Simulation summary

At the revPBE level, ordered Hf₀.₅Zr₀.₅C (R3̄m, #166) (+3% [11̄00]/[0001] shear strain) shows a DOS within ~0.2 eV of E_F of 0.146 states/eV per atom.